DFT results

compound & space group & system & functional & remark & result \\
\hline
Y2PTe & P6_3/mmc & substitutional Ta on the Y site, 1 of 16 replaced & AM05 & doubtful: it includes the strain energy of another functional's geometry & substitution energy 3.0 eV \\
Hf2PtSe4Te2 & Cm & - & PET-OMat-S+D3(BJ) (machine-learned potential) & doubtful: the cell is unstable against strain in DFT & bulk modulus 34 GPa \\
ZrS2Br2 & - & sheet & r2SCAN+D3(BJ)-ATM & - & computed widest gap near the Fermi level 1.866 eV; computed gap between filled and empty levels 1.866 eV \\
Ba4Ca8AlPb3 & Cm & - & HSE06 hybrid DFT & - & density of states within about 0.4 eV of the Fermi level 0.506 states/eV per atom \\
CsRb2LaF6 (010) surface & C2/m & film thickness 10.5 Å & r2SCAN meta-GGA & - & computed smallest direct gap 5.834 eV \\
Pb2SnSSe2 (11-20) surface & P-3m1 & film thickness 4.2 Å & HSE06 hybrid DFT & - & electron affinity 3.1 eV \\
CsTlBr2 & R-3m & neutral Cs monovacancy, supercell size: 28 atoms, reference: pure elements & WC & doubtful: it includes the strain energy of another functional's geometry & formation energy 4.5 eV \\
SnZnSe2 & P6_3mc & - & SevenNet-l3i5+D3(BJ) (machine-learned potential) & - & volume 27 Å³/atom \\
TaCo6Ge6 & P6/mmm & - & PET-OMat-S (machine-learned potential) & - & volume 13 Å³/atom \\
BaVO2H & P4/mmm & neutral O self-interstitial, 30-atom supercell & rMS-RPBEl & - & density of states within about 0.4 eV of the Fermi level 0.255 states/eV per atom; spin polarisation near the Fermi level 99.92 %; net spin moment of the cell 12 μB; largest spin moment on one atom 1.851 μB \\
W2MoSi5C8 & R3m & N substituting for C (site 7 of 8), 12.5% N & SOGGA & - & density of states within about 0.4 eV of the Fermi level 0.394 states/eV per atom \\
FeRhPd & P4/nmm & - & BLYP & - & density of states within about 0.2 eV of the Fermi level 1.046 states/eV per atom; spin polarisation near the Fermi level -1.58 %; largest spin moment on one atom 2.856 μB \\
La2AgP2O (110) surface & C2/m & film thickness 4.0 Å & HISS+SOC & - & computed band gap 1.3 eV \\
Ca2MgWN4 (110) surface & Pmn2_1 & film thickness 9.5 Å & HSE06 hybrid DFT & - & computed smallest direct gap 2.889 eV \\
ZnCr2Te4 & Fd-3m & neutral Zn-on-Cr antisite defect, 28-atom supercell & r2SCAN meta-GGA & - & density of states within about 0.4 eV of the Fermi level 0.235 states/eV per atom; spin polarisation near the Fermi level 36.07 %; net spin moment of the cell 20.3 μB; largest spin moment on one atom 3.273 μB \\
BaAg2SnTeS2Se & P1 & - & r2SCAN meta-GGA & doubtful & mean electron effective mass 0.29 m_e \\